First-principles data

We ran HSE06 on r2SCAN geometries on an O atom (of a hydroxyl; neighbours In at 2.09 Å (which has 4 O), In at 2.35 Å (7 O), In at 2.53 Å (6 O); H at 0.974 Å; 0.97 Å from the defect) at interstitial H (charge -1; as a hydroxyl; nearest metals Ga at 2.3 Å, In at 2.4 Å, In at 2.5 Å, In at 2.7 Å and In at 2.8 Å) in non-crystalline In-Ga oxide of metal composition In:Ga = 2:1 (remark: such values missed their lab check; a learned potential made the glass; it may ionize in a larger cell; metals trap two of the electrons, and in HSE06 such forms are almost never as stable as charge +1; the sign means little, as η is near 1) and found that its nuclear quadrupole coupling constant C_Q of ¹⁷O is -3.52 MHz and its electric-field-gradient (EFG) asymmetry η is 0.99.
We ran LAK on r2SCAN geometries on an O atom (bonded to 3 Ga; 2.72 Å from the defect) at interstitial H (charge -1; as H on metal; nearest metals Ga at 1.6 Å, Zn at 1.8 Å, Zn at 3.0 Å, Ga at 3.4 Å and Ga at 3.4 Å) in non-crystalline Ga-Zn oxide of metal composition Ga:Zn = 2:1 (remark: such values missed their lab check; a learned potential made the glass; usually not the lowest form at this charge) and found that its nuclear quadrupole coupling constant C_Q of ¹⁷O is 5.40 MHz.
We ran r²SCAN on an O atom (of a hydroxyl; neighbours Zn at 2.00 Å (which has 5 O), In at 2.24 Å (6 O), In at 2.32 Å (6 O); H at 0.990 Å; 0.99 Å from the defect) at interstitial H (charge +1; as a hydroxyl; nearest metals Zn at 2.5 Å, In at 2.8 Å, In at 2.9 Å, In at 3.0 Å and In at 3.0 Å) in amorphous phase of In-Ga-Zn-O with 10:1:1 cation stoichiometry (remark: such values missed their lab check; a learned potential made the glass; the structure isn't a minimum in HSE06; includes a lasting rearrangement of the glass) and found that its nuclear quadrupole coupling constant C_Q of ¹⁷O is -5.86 MHz and its electric-field-gradient (EFG) asymmetry η is 0.07.
When an O atom (bonded to 1 In and 2 Zn; 1.62 Å from the defect) at interstitial H (charge -1; as a hydroxyl; nearest metals Zn at 2.3 Å, Zn at 2.4 Å, Zn at 2.4 Å, In at 2.7 Å and Zn at 2.8 Å) in non-crystalline In-Zn oxide of metal composition In:Zn = 1:3 is calculated with HSE06 on r2SCAN geometries (remark: such values missed their lab check; a learned potential made the glass; it may ionize in a larger cell; metals trap two of the electrons, and in HSE06 such forms are almost never as stable as charge +1; includes a lasting rearrangement of the glass), the nuclear quadrupole coupling constant C_Q of ¹⁷O is 3.10 MHz.
We ran LAK on r2SCAN geometries on an O atom (bonded to 4 Zn; 3.49 Å from the defect) at an O vacancy (charge +2; the missing O was bonded to 4 Zn; nearest metals Zn at 2.1 Å, Zn at 2.6 Å, Zn at 2.7 Å, Zn at 2.8 Å and Zn at 3.4 Å) in non-crystalline Ga-Zn oxide of metal composition Ga:Zn = 1:5 (remark: such values missed their lab check; a learned potential made the glass; the sign means little, as η is near 1) and found that its nuclear quadrupole coupling constant C_Q of ¹⁷O is -1.25 MHz.
We ran r²SCAN on an O atom (bonded to 2 In and 2 Zn; 2.83 Å from the defect) (the higher in coupling of 2 such) at an O vacancy holding one H (charge -1; as H on metal; the missing O was bonded to 1 In and 3 Zn; nearest metals Zn at 1.9 Å, Zn at 2.1 Å, In at 2.3 Å, Zn at 2.4 Å and Zn at 2.8 Å) in non-crystalline In-Zn oxide of metal composition In:Zn = 1:2 (remark: such values missed their lab check; a learned potential made the glass; it may ionize in a larger cell; metals trap two of the electrons, and in HSE06 such forms are almost never as stable as charge +1) and found that its nuclear quadrupole coupling constant C_Q of ¹⁷O is 2.76 MHz and its electric-field-gradient (EFG) asymmetry η is 0.86.
We ran LAK on r2SCAN geometries on an O atom (bonded to 1 In, 2 Ga and 1 Zn; 3.68 Å from the defect) at an O vacancy with one H 3.6 Å away (charge -1; as H on metal; the missing O was bonded to 2 In and 1 Zn; the metals nearest to the vacant site are In at 1.6 Å, In at 2.1 Å, In at 2.2 Å, Zn at 2.6 Å and Zn at 3.1 Å) in amorphous phase of In-Ga-Zn-O with 3:1:1 cation stoichiometry (remark: such values missed their lab check; a learned potential made the glass; it may ionize in a larger cell; metals trap two of the electrons, and in HSE06 such forms are almost never as stable as charge +1) and found that its nuclear quadrupole coupling constant C_Q of ¹⁷O is -2.37 MHz.
We ran r²SCAN on an O atom (bonded to 3 In and 1 Zn; 2.77 Å from the defect) at an O vacancy holding one H (charge -1; as H on metal; the missing O was bonded to 3 In and 1 Zn; nearest metals In at 1.6 Å, In at 2.0 Å, Zn at 2.1 Å, In at 2.7 Å and In at 3.4 Å) in amorphous phase of In-Ga-Zn-O with 5:1:3 cation stoichiometry (remark: such values missed their lab check; a learned potential made the glass; it may ionize in a larger cell; metals trap two of the electrons, and in HSE06 such forms are almost never as stable as charge +1; the sign means little, as η is near 1) and found that its nuclear quadrupole coupling constant C_Q of ¹⁷O is 2.61 MHz and its electric-field-gradient (EFG) asymmetry η is 0.97.
We ran r²SCAN on an O atom (bonded to 2 In and 1 Ga; 2.79 Å from the defect) at interstitial H (charge -1; as H on metal; nearest metals Ga at 1.6 Å, In at 2.4 Å, In at 3.1 Å, In at 3.3 Å and Ga at 3.6 Å) in non-crystalline In-Ga oxide of metal composition In:Ga = 3:1 (remark: such values missed their lab check; a learned potential made the glass; usually not the lowest form at this charge; includes a lasting rearrangement of the glass) and found that its nuclear quadrupole coupling constant C_Q of ¹⁷O is 5.66 MHz and its electric-field-gradient (EFG) asymmetry η is 0.32.
When an O atom (bonded to 1 Ga and 2 Zn at 1.83 to 1.94 Å) in amorphous phase of In-Ga-Zn-O with 1:1:4 cation stoichiometry (defect-free, quenched sample 5) is calculated with HSE06 on r2SCAN geometries (remark: such values missed their lab check; a learned potential made the glass), the nuclear quadrupole coupling constant C_Q of ¹⁷O is 5.40 MHz.
When an O atom (bonded to 3 Ga; 3.05 Å from the defect) at an O vacancy holding one H (charge +1; as H on metal; the missing O was bonded to 1 In, 1 Ga and 2 Zn; nearest metals Zn at 1.9 Å, Zn at 2.0 Å, Ga at 2.4 Å, In at 2.4 Å and Zn at 2.9 Å) in amorphous phase of In-Ga-Zn-O with 1:3:6 cation stoichiometry is calculated with r²SCAN (remark: such values missed their lab check; a learned potential made the glass), the nuclear quadrupole coupling constant C_Q of ¹⁷O is 4.81 MHz and the electric-field-gradient (EFG) asymmetry η is 0.64.
We ran LAK on r2SCAN geometries on an O atom (bonded to 3 In; 3.13 Å from the defect) at interstitial H (charge -1; as H on metal; nearest metals Zn at 1.7 Å, In at 1.9 Å, In at 3.1 Å, Zn at 3.2 Å and In at 3.2 Å) in amorphous phase of In-Ga-Zn-O with 4:1:1 cation stoichiometry (remark: such values missed their lab check; a learned potential made the glass; usually not the lowest form at this charge) and found that its nuclear quadrupole coupling constant C_Q of ¹⁷O is 5.08 MHz.
When an O atom (bonded to 2 In and 1 Zn at 1.90 to 2.04 Å) in amorphous phase of In-Ga-Zn-O with 2:1:2 cation stoichiometry (defect-free, quenched sample 6) is calculated with r²SCAN (remark: such values missed their lab check; a learned potential made the glass), the nuclear quadrupole coupling constant C_Q of ¹⁷O is 4.26 MHz and the electric-field-gradient (EFG) asymmetry η is 0.39.
When an O atom (bonded to 3 Ga; 2.77 Å from the defect) at an O vacancy (charge +2; the missing O was bonded to 3 Ga; nearest metals Ga at 1.6 Å, Ga at 2.0 Å, Ga at 2.1 Å, Ga at 3.6 Å and Ga at 3.6 Å) in amorphous Ga2O3 is calculated with HSE06 on r2SCAN geometries (remark: such values missed their lab check; a learned potential made the glass; includes a lasting rearrangement of the glass), the nuclear quadrupole coupling constant C_Q of ¹⁷O is 5.63 MHz.
When an O atom (bonded to 2 Ga and 1 Zn; 2.69 Å from the defect) at an O vacancy (charge 0; the missing O was bonded to 3 Ga; nearest metals Ga at 1.5 Å, Ga at 1.6 Å, Ga at 2.6 Å, Ga at 3.5 Å and Zn at 3.5 Å) in amorphous phase of In-Ga-Zn-O with 1:4:1 cation stoichiometry is calculated with r²SCAN (remark: such values missed their lab check; a learned potential made the glass; the sign means little, as η is near 1), the nuclear quadrupole coupling constant C_Q of ¹⁷O is 4.26 MHz and the electric-field-gradient (EFG) asymmetry η is 0.98.
When an O atom (bonded to 1 In and 2 Ga; 3.71 Å from the defect) at an O vacancy holding one H (charge +1; as H on metal; the missing O was bonded to 1 In and 2 Ga; nearest metals Ga at 1.9 Å, In at 2.2 Å, Ga at 2.4 Å, Ga at 2.9 Å and Ga at 3.5 Å) in amorphous In-Ga oxide (In:Ga = 1:1) is calculated with HSE06 on r2SCAN geometries (remark: such values missed their lab check; a learned potential made the glass), the nuclear quadrupole coupling constant C_Q of ¹⁷O is 4.54 MHz.
We ran HSE06 on r2SCAN geometries on an O atom (bonded to 1 Ga and 3 Zn; 3.06 Å from the defect) (the higher in coupling of 2 such) at interstitial H (charge -1; as H on metal; nearest metals Zn at 1.6 Å, In at 1.9 Å, Ga at 2.5 Å, Ga at 3.0 Å and Ga at 3.4 Å) in amorphous phase of In-Ga-Zn-O with 1:1:2 cation stoichiometry (remark: such values missed their lab check; a learned potential made the glass; usually not the lowest form at this charge; includes a lasting rearrangement of the glass) and found that its nuclear quadrupole coupling constant C_Q of ¹⁷O is -1.46 MHz.
When an O atom (bonded to 3 Ga; 2.75 Å from the defect) at an O vacancy holding two H (charge +2; as one H on metal and a hydroxyl; the missing O was bonded to 3 Ga; nearest metals Ga at 1.8 Å, Ga at 2.0 Å, Ga at 2.2 Å, Ga at 3.1 Å and Zn at 3.6 Å) in amorphous Ga-Zn oxide (Ga:Zn = 5:1) is calculated with r²SCAN (remark: such values missed their lab check; a learned potential made the glass), the nuclear quadrupole coupling constant C_Q of ¹⁷O is 5.27 MHz and the electric-field-gradient (EFG) asymmetry η is 0.39.
We ran r²SCAN on an O atom (bonded to 3 In and 1 Zn at 1.98 to 2.22 Å) in non-crystalline In-Zn oxide of metal composition In:Zn = 2:1 (defect-free, quenched sample 4) (remark: such values missed their lab check; a learned potential made the glass) and found that its nuclear quadrupole coupling constant C_Q of ¹⁷O is 0.62 MHz and its electric-field-gradient (EFG) asymmetry η is 0.56.
We ran HSE06 on r2SCAN geometries on an O atom (bonded to 3 Ga at 1.86 to 1.97 Å) in non-crystalline In-Ga oxide of metal composition In:Ga = 1:2 (defect-free, quenched sample 3) (remark: such values missed their lab check; a learned potential made the glass) and found that its nuclear quadrupole coupling constant C_Q of ¹⁷O is 6.31 MHz.
We ran r²SCAN on an O atom (bonded to 4 In; 3.00 Å from the defect) at an O vacancy (charge +2; the missing O was bonded to 3 In and 1 Ga; nearest metals In at 2.3 Å, In at 2.4 Å, Ga at 2.4 Å, In at 2.5 Å and Ga at 3.7 Å) in amorphous phase of In-Ga-Zn-O with 3:2:1 cation stoichiometry (remark: such values missed their lab check; a learned potential made the glass) and found that its nuclear quadrupole coupling constant C_Q of ¹⁷O is -2.52 MHz and its electric-field-gradient (EFG) asymmetry η is 0.70.
When an O atom (bonded to 3 Ga at 1.84 to 1.95 Å) in non-crystalline In-Ga oxide of metal composition In:Ga = 1:5 (defect-free, quenched sample 8) is calculated with r²SCAN (remark: such values missed their lab check; a learned potential made the glass), the nuclear quadrupole coupling constant C_Q of ¹⁷O is 5.69 MHz and the electric-field-gradient (EFG) asymmetry η is 0.25.
We ran HSE06 on r2SCAN geometries on an O atom (bonded to 3 Ga; 2.88 Å from the defect) at an O vacancy (charge 0; the missing O was bonded to 1 Ga and 2 Zn; nearest metals Ga at 1.4 Å, Zn at 1.5 Å, Zn at 1.8 Å, Ga at 3.3 Å and Ga at 3.4 Å) in non-crystalline Ga-Zn oxide of metal composition Ga:Zn = 1:1 (remark: such values missed their lab check; a learned potential made the glass) and found that its nuclear quadrupole coupling constant C_Q of ¹⁷O is 5.63 MHz.
When an O atom (bonded to 1 Ga and 2 Zn; 2.97 Å from the defect) at an O vacancy (charge 0; the missing O was bonded to 2 Ga and 2 Zn; nearest metals Ga at 1.3 Å, Zn at 1.8 Å, Zn at 2.0 Å, Ga at 2.4 Å and Ga at 3.2 Å) in amorphous phase of In-Ga-Zn-O with 1:2:1 cation stoichiometry is calculated with LAK on r2SCAN geometries (remark: such values missed their lab check; a learned potential made the glass; includes a lasting rearrangement of the glass), the nuclear quadrupole coupling constant C_Q of ¹⁷O is 4.39 MHz.
When an O atom (bonded to 1 In and 3 Zn; 3.38 Å from the defect) at an O vacancy (charge +2; the missing O was bonded to 1 In and 2 Zn; nearest metals In at 2.2 Å, Zn at 2.7 Å, Zn at 2.8 Å, Zn at 2.8 Å and Zn at 3.0 Å) in amorphous In-Ga-Zn oxide (In:Ga:Zn = 5:1:6) is calculated with LAK on r2SCAN geometries (remark: such values missed their lab check; a learned potential made the glass; includes a lasting rearrangement of the glass), the nuclear quadrupole coupling constant C_Q of ¹⁷O is 1.89 MHz.
We ran LAK on r2SCAN geometries on an O atom (bonded to 3 In and 1 Zn; 3.10 Å from the defect) at an O vacancy holding two H (charge +2; as one H on metal and a hydroxyl; the missing O was bonded to 2 In and 2 Zn; nearest metals Zn at 1.9 Å, In at 2.1 Å, Zn at 2.6 Å, In at 3.0 Å and In at 3.6 Å) in non-crystalline In-Zn oxide of metal composition In:Zn = 1:1 (remark: such values missed their lab check; a learned potential made the glass; the sign means little, as η is near 1) and found that its nuclear quadrupole coupling constant C_Q of ¹⁷O is 3.35 MHz.
We ran r²SCAN on an O atom (bonded to 3 In and 1 Ga; 3.95 Å from the defect) at interstitial H (charge -1; as H on metal; nearest metals In at 1.8 Å, In at 1.9 Å, Zn at 2.7 Å, Zn at 3.0 Å and In at 3.2 Å) in amorphous In-Ga-Zn oxide (In:Ga:Zn = 2:1:1) (remark: such values missed their lab check; a learned potential made the glass; usually not the lowest form at this charge; the sign means little, as η is near 1) and found that its nuclear quadrupole coupling constant C_Q of ¹⁷O is -1.98 MHz and its electric-field-gradient (EFG) asymmetry η is 0.94.
When an O atom (bonded to 3 In and 1 Ga; to 2 In and 1 Ga without the defect; 2.79 Å from the defect) at interstitial H (charge -1; as a hydroxyl; nearest metals Ga at 2.3 Å, Zn at 2.5 Å, In at 2.6 Å, In at 2.8 Å and Zn at 2.8 Å) in amorphous phase of In-Ga-Zn-O with 3:1:2 cation stoichiometry is calculated with LAK on r2SCAN geometries (remark: such values missed their lab check; a learned potential made the glass; it may ionize in a larger cell; metals trap two of the electrons, and in HSE06 such forms are almost never as stable as charge +1), the nuclear quadrupole coupling constant C_Q of ¹⁷O is -2.94 MHz.
We ran r²SCAN on an O atom (bonded to 1 In and 2 Zn; to 1 In and 3 Zn without the defect; 2.99 Å from the defect) at interstitial H (charge -1; as H on metal; nearest metals Zn at 1.6 Å, Zn at 1.6 Å, Zn at 2.6 Å, Zn at 2.7 Å and Zn at 2.9 Å) in amorphous In-Zn oxide (In:Zn = 1:5) (remark: such values missed their lab check; a learned potential made the glass; the structure isn't a minimum in HSE06; usually not the lowest form at this charge; includes a lasting rearrangement of the glass) and found that its nuclear quadrupole coupling constant C_Q of ¹⁷O is -3.02 MHz and its electric-field-gradient (EFG) asymmetry η is 0.36.
When an O atom (neighbours Ga at 1.82 Å (which has 4 O), Ga at 1.88 Å (4 O), In at 2.23 Å (6 O); 1.76 Å from the defect) at an O vacancy (charge +2; the missing O was bonded to 1 In and 2 Ga; nearest metals Ga at 1.9 Å, Ga at 2.3 Å, In at 2.5 Å, In at 3.0 Å and Ga at 3.2 Å) in amorphous phase of In-Ga-Zn-O with 2:3:1 cation stoichiometry is calculated with HSE06 on r2SCAN geometries (remark: such values missed their lab check; a learned potential made the glass), the nuclear quadrupole coupling constant C_Q of ¹⁷O is 5.64 MHz and the electric-field-gradient (EFG) asymmetry η is 0.47.
We ran HSE06 on r2SCAN geometries on an O atom (bonded to 1 In, 1 Ga and 1 Zn at 1.81 to 2.03 Å) in amorphous InGaZnO4 quenched at 3 K/ps (defect-free, quenched sample 6) (remark: such values missed their lab check; a learned potential made the glass) and found that its nuclear quadrupole coupling constant C_Q of ¹⁷O is 5.14 MHz.
When an O atom (bonded to 4 In; 2.85 Å from the defect) at interstitial H (charge +1; as a hydroxyl; nearest metals In at 2.5 Å, In at 2.6 Å, In at 2.7 Å, In at 2.8 Å and In at 2.9 Å) in amorphous In2O3 is calculated with r²SCAN (remark: such values missed their lab check; a learned potential made the glass), the nuclear quadrupole coupling constant C_Q of ¹⁷O is -0.51 MHz and the electric-field-gradient (EFG) asymmetry η is 0.13.